[r²SCAN+rVV10] cubic beryllium sulfide (110) on top of fluorite calcium fluoride (111): work of separation = 0.91 J/m², shortest distance across = 1.54 Å, interface dipole = 2.00 eV
[r²SCAN+rVV10] antifluorite magnesium silicide (110) on top of tetragonal manganese(II) fluoride (110): work of separation = 0.94 J/m², shortest distance across = 1.91 Å, interface dipole = -0.66 eV
[r²SCAN+rVV10] C2/m CuAl(10-1) on Cmcm Ta3N5(001) (remark: this method failed a lab check: work of separation): work of separation = 2.45 J/m²
[r²SCAN+rVV10] ilmenite-type calcium stannate (10-14) on top of hexagonal lanthanum fluoride selenide (10-12): work of separation = 1.35 J/m², shortest distance across = 2.20 Å, interface dipole = -0.03 eV
[r²SCAN+rVV10] tungsten(110)/B-terminated aluminium diboride-type zirconium diboride (0001) interface: work of separation = 6.12 J/m², work of adhesion (at most twice the metal's surface energy) = 6.12 J/m², contact angle = 56 degrees, spacing = 1.84 Å
[r²SCAN+rVV10] cubic tantalum carbide (100) on top of ferroelectric orthorhombic zirconia(100) (remark: this method failed a lab check: work of separation): work of separation = 2.06 J/m²
[r²SCAN+rVV10] hexagonal cadmium(0001) on top of cubic niobium-tin(110): work of separation = 3.02 J/m², shortest distance across = 2.90 Å, contact potential = 0.28 eV
[r²SCAN+rVV10] Pm-3m YPd3(100) on I4/mmm SrGa4(112): work of separation = 2.92 J/m², shortest distance across = 2.46 Å, contact potential = 1.06 eV